[transition-state theory on rev-vdW-DF2//r2SCAN+rVV10] NH2/NH-terminated amorphous Si3N4 (4.3 NH2/nm², 4.3 NH/nm²), reaction N-H* + Ru(EtCp)2 → N-Ru(EtCp)* + EtCpH (Ru(EtCp)2 = bis(ethylcyclopentadienyl)ruthenium) at a full inhibitor layer of butylamine (bound by BuNH2 → C4H11N*; 1.7 per nm²), less one molecule per cell,, surface cell area 1.16 nm², p = 10 Pa (remark: not checked against measurements; an unconfirmed saddle; its edge-sharing tetrahedra may be unusually reactive; one patch of a glass that a learned potential made; the separated products may be too high; the slab has a lower form; with estimated vibrations): log10(r_net / s⁻¹) per site at 150 °C, competing reactions neglected = -20.9, log10(r_net / s⁻¹) per site at 250 °C, competing reactions neglected = -17.2, log10(r_net / s⁻¹) per site at 350 °C, competing reactions neglected = -14.6
[transition-state theory on HSE06-D3(BJ)//r2SCAN+rVV10] amorphous HfO2 with 6.7×10¹⁴ OH/cm², reaction HfCl4 → HfCl3* + Cl* at a full inhibitor layer of HCOOH (bound by HCOOH + OH* → CHO2* + H2O; 6.7 per nm²), less one molecule per cell,, surface cell area 1.19 nm², p = 10 Pa (remark: not checked against measurements; from a constrained structure, not a true saddle; one patch of a glass that a learned potential made; other bonds change too; the product can fall back, so it assumes a further step that takes 1 s; with estimated vibrations): log10(r_net / s⁻¹) per site at 150 °C, competing reactions neglected = 1.4, log10(r_net / s⁻¹) per site at 250 °C, competing reactions neglected = 2.5, log10(r_net / s⁻¹) per site at 350 °C, competing reactions neglected = 0.6
[transition-state theory on r2SCAN+rVV10] amorphous SiO2 with 4.1×10¹⁴ OH/cm², reaction APTES → C9H22NO3Si* + H* (by N-H scission, opening one of the surface's Si-O bonds; APTES = (3-aminopropyl)triethoxysilane), surface cell area 1.45 nm², p = 10 Pa (remark: this method missed its lab check on sticking probabilities; a lower path may exist; one patch of a glass that a learned potential made; the product can fall back, so it assumes a further step that takes 1 s; the slab has a lower form; with estimated vibrations): log10(r_net / s⁻¹) per site at 150 °C, competing reactions neglected = -4.5, log10(r_net / s⁻¹) per site at 250 °C, competing reactions neglected = -5.2, log10(r_net / s⁻¹) per site at 350 °C, competing reactions neglected = -7.2, log10(r_net / s⁻¹) per site at 450 °C, competing reactions neglected = -8.7
[transition-state theory on optB88-vdW//r2SCAN+rVV10] clean Cu(111), reaction Hf(NMe2)4 → Hf(NMe2)3* + NMe2* (Hf(NMe2)4 = tetrakis(dimethylamido)hafnium) at a full inhibitor layer of benzotriazole (bound by benzotriazole → C6H4N3* + ½ H2; 4.7 per nm²), surface cell area 1.48 nm², p = 10 Pa (remark: not checked against measurements; a surface atom is drawn up, over an unknown barrier; from a constrained structure, not a true saddle; the final products' energy is unknown; with estimated vibrations): log10(r_net / s⁻¹) per site at 150 °C, competing reactions neglected = -37.4, log10(r_net / s⁻¹) per site at 250 °C, competing reactions neglected = -31.3, log10(r_net / s⁻¹) per site at 350 °C, competing reactions neglected = -27.1
[transition-state theory on r2SCAN+rVV10] amorphous Al2O3 with 7.2 OH per nm², reaction O-H* + Hf(NMe2)4 → O-Hf(NMe2)3* + HNMe2 (Hf(NMe2)4 = tetrakis(dimethylamido)hafnium) at a full inhibitor layer of acetylacetone (enol) (bound by Hacac + OH* → C5H7O2* + H2O; 3.6 per nm²), less one molecule per cell,, 1.11 nm² cell, gas at 10 Pa (remark: not checked against measurements; an unconfirmed saddle; one patch of a glass that a learned potential made; the separated products may be too high; the slab has a lower form; with estimated vibrations): log10(r_net / s⁻¹) per site at 150 °C, competing reactions neglected = -14.1, log10(r_net / s⁻¹) per site at 250 °C, competing reactions neglected = -12.9, log10(r_net / s⁻¹) per site at 350 °C, competing reactions neglected = -12.0
[transition-state theory on optB88-vdW//r2SCAN+rVV10] clean Mo(110), reaction C2H5S* + H2 → C2H6S + H* at a full inhibitor layer of diethyl sulfide (bound by Et2S → C2H5S* + C2H5*; 2.6 per nm²), surface cell area 1.54 nm², p = 10 Pa (remark: r2SCAN+rVV10 missed its lab check on layers' densities and losses; the loss may only thin the layer; the reference surface relaxed to a lower form; the saddle may be that of another motion): log10(r_net / s⁻¹) per site at 150 °C, competing reactions neglected = -17.6, log10(r_net / s⁻¹) per site at 250 °C, competing reactions neglected = -11.1, log10(r_net / s⁻¹) per site at 350 °C, competing reactions neglected = -8.0, log10(r_net / s⁻¹) per site at 450 °C, competing reactions neglected = -6.0
[transition-state theory on r2SCAN+rVV10] TiN(100) (clean surface), reaction WCl5 → WCl4* + Cl* at a full inhibitor layer of aniline (bound by aniline → C6H6N* + ½ H2; 4.5 per nm²), surface cell area 1.78 nm², p = 10 Pa (remark: not checked against measurements; from a constrained structure, not a true saddle; its electronic state is in doubt; the adsorbed precursor is ionized, so this holds only at about one per cell; the product can fall back, so it assumes a further step that takes 1 s; the top may be a constrained point on the way into the layer; with estimated vibrations): log10(r_net / s⁻¹) per site at 250 °C, competing reactions neglected = -10.7, log10(r_net / s⁻¹) per site at 400 °C, competing reactions neglected = -11.7, log10(r_net / s⁻¹) per site at 550 °C, competing reactions neglected = -12.3
[transition-state theory on r2SCAN+rVV10] clean W(110), reaction C3H7Si* → C3H7* + Si* at a full inhibitor layer of trichloro(propyl)silane (bound by Si(nPr)Cl3 → SiC3H7* + 3 Cl*; 1.3 per nm²), cell footprint 1.48 nm² (remark: this method missed its lab check on layers' densities and losses; the product can fall back, so it assumes a further step that takes 1 s; the products may lie far above their lowest places): log10(r_net / s⁻¹) per site at 150 °C, competing reactions neglected = -15.6, log10(r_net / s⁻¹) per site at 250 °C, competing reactions neglected = -12.6, log10(r_net / s⁻¹) per site at 350 °C, competing reactions neglected = -10.6, log10(r_net / s⁻¹) per site at 450 °C, competing reactions neglected = -9.1